Calculated properties

## C40 chromium disilicide, -1.5% biaxial strain parallel to (0001)
PBEsol results
theoretical lowest direct bandgap: 0.610 eV
measured: unstrained CrSi2 (P6222): smallest direct gap 0.67 eV (optical absorption)

## In5Ga2PAs6 (R3m), -0.75% biaxial strain in the (0001) plane
GFN1-xTB (tight binding) results
E_strain: 0.840 meV/atom
mean in-plane stress σ∥ (positive = tensile): -0.694 GPa

## V3Nb2ZrN6 (P3m1, trigonal), ε_[0001] = -1%, uniaxial
RPBE results
volume: 10 Å^3/atom

## CdBaOS (Cmcm, orthorhombic)
PBEsol results
theoretical lowest direct bandgap: 1.634 eV

## Nb4VN5 (R-3m)
PBE results
formation energy: -1.0 eV atom⁻¹

## WVN2 (P3m1, trigonal)
PBEsol results
formation energy: -0.6 eV atom⁻¹

## Ag3InSe2 (Pmmm, orthorhombic)
PET-OMAD-S (machine-learned potential) results
remark: without LO-TO splitting
top zone-centre optical mode: 206 cm⁻¹

## Ti2LaKO6 (P4/mmm, tetragonal)
r2SCAN results
me*: 0.64 m_e